DFT results

ScSiSe₃ in R3̄
functional: HSE06+D3
a: 6.473 Å
cell parameter along the c axis: 20.57 Å
crystal density: 4.138 g/cm³
mean NN distance: 2.364 Å
minimum first-shell distance around Se: 2.279 Å
longest center-to-vertex distance in the Se coordination polyhedron: 2.279 Å

ZrPd₂Si₃ in I4/mmm
functional: r²SCAN
a: 3.975 Å
cell parameter along the c axis: 24.58 Å
crystal density: 6.640 g/cm³
mean NN distance: 2.463 Å

Pb₂SnS₃ in Amm2
functional: r²SCAN
a: 12.61 Å
lattice constant b: 4.139 Å
cell parameter along the c axis: 11.90 Å
crystal density: 6.727 g/cm³
mean NN distance: 2.648 Å

Sc₃Ni₂Hg in P4/mmm
functional: r²SCAN
a: 3.215 Å
cell parameter along the c axis: 10.15 Å
crystal density: 7.170 g/cm³
mean NN distance: 2.783 Å